Computed values

At the HSE06+D3 level, CuHgTeI (Pmma) shows a formation energy from the elements of -0.21 eV atom⁻¹.
At the r2SCAN+rVV10 level, KTl2HgI5 (Cmc21) shows a crystal density of 5.64 g cm⁻³, an energy above the convex hull of competing phases of 55 meV per atom and a cohesive energy (E_coh) of 2.29 eV atom⁻¹.
According to G0W0 with the Bethe-Salpeter equation (from r2SCAN), Li2C2O4 (P-1) has a lowest direct exciton energy (G0W0+BSE) of 4.39 eV and a calculated excitonic binding energy entering the optical bandgap of 3.21 eV.
Experiment gives Li2B4O7 (I41cd) a density of 2.44 g/cm³ (single crystal). At the r2SCAN level, Li2B4O7 (I41cd) shows a crystal density of 2.41 g cm⁻³, an energy above the convex hull of competing phases of 1 meV per atom and a cohesive energy (E_coh) of 6.27 eV atom⁻¹.
According to r2SCAN, SrLaTiMoO6 (I-4) has a site magnetic moment (max.) of 1.37 Bohr magnetons, a saturation magnetic polarisation Js of 0.00 T and an energy by which FM order is favored over the best competing order of -111.2 meV per magnetic atom.
At the r2SCAN+rVV10 level, Hg4AsSeI (R3m) shows a calculated energy band gap of 1.51 eV.
At the r2SCAN level, Hf2Ni3Be14 (R-3m) shows a magnetic moment of 0.00 μB per atom.
According to r2SCAN, GdPdPt (Pnma) has an average volume per atom of 19.9 A^3/atom.